Simulation summary

formula & space group & system & method & remark & lowest resonant phonon-scattering frequency (sharp or broad, from the scattering phase shifts) [THz] \\
\hline
zinc-blende gallium monoarsenide & F$\bar{4}$3m, #216 & substitutional Ca on the Ga site, q = -1 & HSE06 (partly with r²SCAN force constants) + T-matrix & not checked against measurements; the defect's scattering is probably a little low; a charged defect's resonance can depend on the cell's size; from a small supercell, whose images affect the defect strongly & 1.4 \\
zinc-blende indium monophosphide & F$\bar{4}$3m, #216 & substitutional Au on the In site, uncharged, 2 unpaired e⁻ & PBEsol (partly with r²SCAN force constants) + T-matrix & not checked against measurements; leaves out scattering by the defect's spin or reorientation; from a small supercell, whose images affect the defect strongly; sensitive to a small gap between the defect's levels & 1.2 \\
C & Fd-3m & S on C's site, charge +2 & r²SCAN + T-matrix & not checked against measurements & 15 \\
rutile GeO2 & P42/mnm & P on Ge's site, charge +1 & HSE06 (partly with r²SCAN force constants) + T-matrix & not checked against measurements; the defect's scattering is probably a little low; a charged defect's resonance can depend on the cell's size & 6.2 \\
zinc-blende boron monophosphide & - & interstitial Al atom, q = +3 & HSE06 (partly with r²SCAN force constants) + T-matrix & not checked against measurements; from a small supercell, whose images affect the defect strongly & 9.9 \\
cubic BAs & F-43m & Ti on B's site, neutral, 1 unpaired electron, Ti relaxed off the site, like an interstitial beside a vacancy & r²SCAN + T-matrix & not checked against measurements; leaves out scattering by the defect's spin or reorientation; rough, as its electronic state depends on the k-points & 2.7 \\
zinc-blende carborundum & - & substitutional Mg on the C site, neutral, Mg relaxed off-center, resembling a vacancy-interstitial pair & r²SCAN + T-matrix & not checked against measurements & 5.5 \\
zinc-blende gallium monophosphide & F$\bar{4}$3m, #216 & interstitial Cu atom, q = +1 & HSE06 (partly with r²SCAN force constants) + T-matrix & not checked against measurements; the defect's scattering is probably a little low; a charged defect's resonance can depend on the cell's size & 2.1 \\
wurtzite indium mononitride & - & substitutional P on the In site, q = +2 & HSE06 (partly with r²SCAN force constants) + T-matrix & not checked against measurements; the defect's scattering is probably a little low; a charged defect's resonance can depend on the cell's size & 3.8 \\
zinc-blende indium monoarsenide & F$\bar{4}$3m, #216 & interstitial F atom, q = -1 & HSE06 (partly with r²SCAN force constants) + T-matrix & not checked against measurements; the defect's scattering is probably a little low; a charged defect's resonance can depend on the cell's size & 1.5 \\
rutile SnO2 & P42/mnm & Al on Sn's site, charge -1 & r²SCAN + T-matrix & not checked against measurements; the defect's scattering is probably a little low; a charged defect's resonance can depend on the cell's size & 4.6 \\
alpha-aluminum(III) oxide & - & substitutional C on the Al site, q = -1 & r²SCAN + T-matrix & not checked against measurements; the defect's scattering is probably a little low; a charged defect's resonance can depend on the cell's size & 6.5 \\
ZnInGaO4 & R3m & As on O's site, ordered model, (1 Ga + 3 Zn)-coordinated O site, neutral, 1 unpaired electron & PBEsol (partly with r²SCAN force constants) + T-matrix & not checked against measurements; leaves out scattering by the defect's spin or reorientation; the real, disordered material conducts heat much less well & 1.7 \\
zinc-blende Ge$_{0.5}$Si$_{0.5}$ & F$\bar{4}$3m, #216 & substitutional W on the Si site, neutral defect with 2 unpaired electrons, host modeled as ordered & PBEsol (partly with r²SCAN force constants) + T-matrix & not checked against measurements; leaves out scattering by the defect's spin or reorientation; from a small supercell, whose images affect the defect strongly; the real, disordered material conducts heat much less well & 1.7 \\
BN & F-43m & interstitial H, charge +1 & PBEsol (partly with r²SCAN force constants) + T-matrix & not checked against measurements; the defect's scattering is probably a little low; a charged defect's resonance can depend on the cell's size; from a small supercell, whose images affect the defect strongly; rough, as an atom is too loosely held to be harmonic & 6.8 \\
wurtzite aluminium nitride & - & substitutional P on the Al site, q = -2, with off-site relaxation of the phosphorus atom & PBEsol (partly with r²SCAN force constants) + T-matrix & not checked against measurements; the defect's scattering is probably a little low; a charged defect's resonance can depend on the cell's size & 2.7 \\